Calculated properties

ordered In0.2Al0.8As(001) surface [P2_1]; r²SCAN+rVV10; ionization potential (IP) 5.56 eV
Sn2Ge(001) surface [P4_2/ncm]; r2SCAN meta-GGA; ionization potential (IP) 4.70 eV
LuScH2O2(100) surface [P-4m2]; r2SCAN meta-GGA; ionization potential (IP) 5.41 eV
Be5O2N2(10-10) surface [P6_3/mmc]; r2SCAN meta-GGA; ionization potential (IP) 4.82 eV
ordered GaSb0.5As0.5(010) surface [Pmn2_1]; r²SCAN+rVV10; ionization potential (IP) 4.70 eV
PdPtP4(010) surface [P2_1/c]; r²SCAN+rVV10; ionization potential (IP) 5.51 eV
CaGdTiTaO7 [Imma], (100) surface; r2SCAN meta-GGA; ionization potential (IP) 5.62 eV
ZnGa2SnAs4 [I-42m], (102) surface; r2SCAN meta-GGA; ionization potential (IP) 5.09 eV